compound & symmetry & case & method & remark & result \\
\hline
Zr4SnC2Sb & P-6m2 & (11-20) surface, 6.7 Å film & PBEsol & - & surface energy γ 1.99 J/m² \\
FrCdP(100) surface & P4/nmm, no. 129 & 20.2 Å film & HSEsol+SOC & - & ionization potential 3.21 eV \\
CsMnInCl₆(112̄0) surface & P312, no. 149 & 9.8 Å film & r2SCAN & - & surface energy γ 0.20 J/m² \\
CaNbBi₂O₈(010) surface & Cmmm, no. 65 & 3.6 Å film & r²SCAN+D3(BJ)-ATM & - & DOS near E_F (about ±0.2 eV) 0.526 states/eV per atom \\
IrPt4 & I4/m & - & LDA & - & computed bandgap energy 0.00 eV \\
PtTeCl₂ & P2₁/m, no. 11 & Sb-on-Pt substitution, 1 in 8 & rVV10 & - & substitution energy 0.68 eV \\
WTiC2 & Pmm2 & neutral C vacancy (next to 4 Ti and 2 W), 32-atom cell & r2SCAN & - & DOS near E_F (about ±0.4 eV) 0.683 states/eV per atom \\
SrSiO₃ & Pm3̄m, no. 221 & Y-on-Sr substitution, 1 in 8 & PBEsol & doubtful & total spin moment m_s of the cell 0.406 μB; largest local magnetic moment (spin contribution) 0.023 μB \\